At the r2SCAN level, La2Al2Sn (Cmcm) (remark: the magnetic order is undecided) shows a largest atomic moment of 0.19 μB, a magnetisation of 0.00 T, a size of the spin polarisation at Fermi level of 0.00 % and a lead of parallel spins over the best other order of -1 meV per magnetic atom. At the the study of a defect (r2SCAN, against HSE06's band edges) level, the Fe_{Ti} defect in Ca3Ti2O7 (Cmc2_1) shows a defect's formation energy in mid-gap, under the growth that favours it of 0.36 eV. According to HSE06, Ba3Lu2O6 (I4/mmm) has a volume of 18.0 Å³/atom. According to r2SCAN+rVV10, against HSE06's band edges, Tl on Zn's site in CdZn4Te5 (P3m1) has a defect's donor level, below the conduction-band bottom of 1.06 eV, a defect's acceptor level, above the valence-band top of 0.80 eV and a defect's deepest level, from the nearer band edge of 0.80 eV.